Computed values

At the r2SCAN level, a Ga atom (with a share of the trapped electrons; neighbours O at 1.84, 1.93 and 2.00 Å; nearest metal Zn at 2.55 Å; 1.54 Å from the defect) at an O vacancy (charge 0; the missing O was bonded to 2 Ga and 2 Zn; nearest metals Ga at 1.5 Å, Zn at 1.8 Å, Zn at 1.9 Å, Ga at 2.4 Å and Zn at 3.5 Å) in InGaZnO4 (amorphous, quench rate = 3 K/ps) (remark: not checked against measurements; a learned potential made the glass; with the core hole its sign may differ) shows an initial-state ΔBE(Ga 1s) vs. the Ga mean in the defect-free film of 0.22 eV and an initial-state chemical shift of the Ga 1s XPS binding energy from the same atom's defect-free value of 0.19 eV.